Simulation summary

In3TiRh4 (space group P4/mmm) by DFT-PBEsol → E_form -0.56 eV atom⁻¹